Simulation summary

[r2SCAN+rVV10] Sr2YPd3Sb4 (space group P-4m2): g(E_F) = 0.50 per eV per atom
[r²SCAN] monoclinic Ti5NbC5 (space group C2/m, #12): g(E_F) = 0.34 per eV per atom
[r2SCAN+rVV10] monoclinic SrOs2O8 (space group C2/m, #12): g(E_F) = 0.47 per eV per atom
[r²SCAN] monoclinic La5Bi2O12 (space group C2/m, #12): g(E_F) = 0.12 per eV per atom
[r²SCAN] tetragonal Y4IrAu3 (space group P4/mmm, #123): g(E_F) = 0.59 per eV per atom
[r²SCAN] rhombohedral Ba7Nb6O21 (space group R-3m, #166): g(E_F) = 0.12 per eV per atom
[r²SCAN] tetragonal YRhCuSi2 (space group I-4m2, #119): g(E_F) = 0.60 per eV per atom
[r2SCAN+rVV10] Ag4Br5F2 (space group C2/m): g(E_F) = 0.45 per eV per atom
[r²SCAN] orthorhombic Ni6Cu5As (space group Immm, #71): g(E_F) = 0.44 per eV per atom
[r²SCAN] tetragonal Y2NiAuAl6 (space group P4mm, #99): g(E_F) = 0.36 per eV per atom
[r²SCAN] tetragonal NiCu2Au (space group I-4m2, #119): g(E_F) = 0.47 per eV per atom
[r²SCAN] tetragonal TbPd2Ge2 (space group I4/mmm, #139): g(E_F) = 0.46 per eV per atom
[r²SCAN] trigonal ThPa2O6 (space group P-3m1, #164): g(E_F) = 0.26 per eV per atom
[r²SCAN] tetragonal TiPt14Cu (space group P4/mmm, #123): g(E_F) = 1.14 per eV per atom
[r²SCAN] tetragonal Sr2MgNi4Ge3 (space group P-4m2, #115): g(E_F) = 0.65 per eV per atom
[r²SCAN] orthorhombic YNiB4 (space group Cmmm, #65): g(E_F) = 0.33 per eV per atom
[r²SCAN] GdPt4In (space group F-43m): g(E_F) = 0.55 per eV per atom
[r²SCAN] BaMgInAl2 (space group Imm2): g(E_F) = 0.35 per eV per atom
[r²SCAN] tetragonal SrLa2In3 (space group P4/mmm, #123): g(E_F) = 0.55 per eV per atom
[r²SCAN] monoclinic Sr2Au2Al (space group C2/c, #15): g(E_F) = 0.60 per eV per atom
[r²SCAN] rhombohedral Sc4In3 (space group R-3, #148): g(E_F) = 0.81 per eV per atom
[r²SCAN] monoclinic Na2NiIO6 (space group C2/m, #12): g(E_F) = 0.48 per eV per atom
[r²SCAN] tetragonal Pd12Al3Bi (space group P4/mmm, #123): g(E_F) = 0.61 per eV per atom
[r²SCAN] tetragonal Ta5Cr4Ru (space group P4/mmm, #123): g(E_F) = 0.58 per eV per atom